Calculated properties

With HSE, we obtain for NaBa2AgBr6 (R3) (at 2 GPa) a calculated minimum vertical band gap of 4.215 eV.